Calculated properties

Si(110), with one H on each top Si atom, etch step F2(g) → F (on a further H) + F (on the site's neighbour Si), with the surface's Si-H parted, which frees HF (the first reaction of F2 near the Si-Si chain bond of (*Si)(*SiH)2SiF), 1.25 nm² cell | r²SCAN+rVV10 | zero-point correction to the reaction energy (from the separated reactants to the product) 0.11 eV
otherwise clean 1 ML Ge/Si(001)-(2×1), reaction GaCH3* → Ga* + CH3* (decomposition of an adsorbed fragment; the group's CH3 moves to a surface Ge atom that is two bonds from its site) bridging the two atoms of one dimer (Ge and Ge), 2.36 nm² simulation cell | r²SCAN+rVV10 (remark: the initial surface has a lower form; the surface rearranged as it relaxed) | zero-point correction to the reaction energy 0.03 eV